DFT results

compound; space group; system; functional; result
normal spinel Mg2SnO4; Fd-3m; at 5 GPa; HSE03; calculated band gap 3.6 eV
Lu₂CoSi₄O₁₂; C2/m; -; PBE+U; "lattice constant a 6.910 Å; lattice constant b 14.41 Å; lattice constant c 4.815 Å; β of the conventional cell 101.8 °"
Na₆AsPO₈; P23; -; GGA-PBEsol; volume 13 Å³ per atom
Al; Ia3̄d; -; GGA-PBE; density of states within about 0.2 eV of the Fermi level 0.755 states/eV per atom
NbTiCN; P3m1; -; MACE-MPA-0 (machine-learned potential); formation energy -0.8 eV per atom
thallium tantalum selenide TlTaSe₄; P6̄m2; -; rev-vdW-DF2; formation energy -0.2 eV per atom
Sr2HfZrO6; P4/mbm; -; GGA-PBE; volume 14 Å³ per atom
Fe₄STe₃; Amm2; -; r²SCAN; "density of states within about 0.2 eV of the Fermi level 0.592 states/eV per atom; spin polarisation near the Fermi level 20.68 %; largest spin moment on one atom 2.602 μB"